{"formula": "ZrWO4", "sg": "P2/c", "xc": "r2SCAN+U", "net spin moment [μB per atom]": 0.0}
{"formula": "Mg3ZnO4", "sg": "Cm", "xc": "r2SCAN+rVV10", "average volume per atom [Å^3/atom]": 12}